DFT results

compound	space group	case	functional	remark	surface energy [J/m2]
V2Al3(001) surface	P4132	10.0 Å film	r2SCAN+D3(BJ)-ATM	-	2.02
MnFe3Co2(010) surface	Cmmm	11.9 Å film	MEAM (force field)	-	2.23
tin monotelluride(11-20) surface	P63/mmc	10.8 Å film	MACE-MPA-0 (machine-learned potential)	-	0.26
LaIrRhAs2(100) surface	P4/nmm	4.3 Å film	MACE-MPA-0 (machine-learned potential)	-	0.84
La2Mn2O3Se2(100) surface	I4/mmm	8.1 Å film	DFT-PBEsol	not the ground state	0.83
ScCoP(010) surface	Pnma	9.3 Å film	MACE-MPA-0 (machine-learned potential)	-	2.09
Ni3In(0001) surface	P63/mmc	8.3 Å film	MACE-MPA-0 (machine-learned potential)	-	1.53
B2 BeCu(110) surface	-	15.1 Å film	DFT-PBEsol	-	2.09
VMo2B2(101) surface	P4/mbm	8.2 Å film	DFT-HSE06	doubtful: it includes the strain energy of another functional's geometry	3.84
Ca3Zn2As4	C2/m	(010) surface, 8.2 Å film	DFT-HSE06	doubtful: it includes the strain energy of another functional's geometry	0.84
Au3GeSb(010) surface	P-1	12.4 Å film	DFT-PBEsol	-	0.46
Cu2SnS3	Cmc21	(100) surface, 5.7 Å film	AM05	doubtful: it includes the strain energy of another functional's geometry	0.29